| crystal | case | functional | saddle-point distance R(In···N) of the bond formed in the reaction [Å] | saddle-point distance R(H···O) of the bond formed in the reaction [Å] | saddle-point distance R(H···C) of the bond formed in the reaction [Å] | TS bond length of the scissile N-H bond [Å] | TS bond length of the scissile O-H bond [Å] | TS bond length of the scissile In-C bond [Å] |
|---|---|---|---|---|---|---|---|---|
| α-cristobalite SiO2(101) with a single-silanol density of 4.9 nm⁻² | reaction O-InEt2* + NH3 → O-InEt(NH2)* + C2H6 (co-reactant's ligand exchange; following O-H* + InEt3 → O-InEt2* + C2H6; the grafted In is bonded to one O and one OH of the surface), cell area 1.63 nm² | r2SCAN+rVV10 | 2.32 | 1.86 | 1.38 | 1.03 | 1.29 | 2.38 |